| crystal | symmetry | functional | remark | energy of formation [eV per atom] |
|---|---|---|---|---|
| ordered Sr2Pd3ZnAl3.5Ga0.5 | I-42m | r2SCAN | - | -0.64 |
| YTi2Ir2 | I4/mmm | r²SCAN+SOC | - | -0.92 |
| Ca2Pd3 | P4/mbm | HSE06 | doubtful: it includes the strain energy of another functional's geometry | -0.73 |
| La3Mo2WN6 | C2/m | LAK | doubtful: it includes the strain energy of another functional's geometry | -1.13 |
| Cd2GeAs4 | Pnma | HSE06 | doubtful: it includes the strain energy of another functional's geometry | -0.15 |
| BaAg2BSe4 | I-42m | PBEsol | - | -0.62 |
| ScZrNi2 | Fm-3m | PBEsol | - | -0.43 |
| La2AuCu | Pmn21 | SevenNet-l3i5 (machine-learned potential) | - | -0.52 |
| gallium diiodide | C2 | rMS-RPBEl | doubtful: it includes the strain energy of another functional's geometry | -0.43 |
| MgScNi | P-62m | HSE06 | doubtful: it includes the strain energy of another functional's geometry | -0.26 |
| MgNiSn2 | Cmmm | LDA | doubtful: it includes the strain energy of another functional's geometry | -0.20 |
| Sc8Te | P-62m | vdW-DF2 | doubtful: it includes the strain energy of another functional's geometry | -0.21 |